Simulation summary

Calculations on the removal of one surface atom as Rh(g) on H adsorbed on clean Rh(100), coverage 13.9 nm⁻² (1.15 nm² cell) with RPBE//r2SCAN+rVV10 (remark: not checked against measurements; an upper bound; r2SCAN+rVV10's magnetism here may be an artefact) yield a removal energy at the easiest site found, with any ligands taken from the surface of 6.16 eV. Calculations on the removal of one surface atom as CoBr3(g) on initially adsorbate-free CoSi2(111) with an outermost Si-Co-Si trilayer, bearing 8.2 adsorbed Br atoms per nm² (1.10 nm² cell) with RPBE//r2SCAN+rVV10 (remark: not checked against measurements; an upper bound) yield a removal energy at the easiest site found, with any ligands taken from the surface of 4.18 eV. With r2SCAN+rVV10, we obtain for the removal of one surface atom as SiF4(g) on originally adsorbate-free Si(100) with buckled dimer rows in p(2×2) order, with 13.5 F nm⁻² added by adsorption (1.18 nm² cell) (remark: not checked against measurements; a rebuilt layer, which a real surface needn't reach; an upper bound) a removal energy at the easiest site found, with any ligands taken from the surface of 1.51 eV. Calculations on the removal of one surface atom as H2O(g) on rearranged form of amorphous SiO2 with F, after adsorbing 4.1 HF per nm² (1.45 nm² cell) with rev-vdW-DF2//r2SCAN+rVV10 (remark: not checked against measurements; a rebuilt layer, which a real surface needn't reach; an upper bound; one patch of a glass that a learned potential made) yield a removal energy at the easiest site found, with any ligands taken from the surface of 0.78 eV.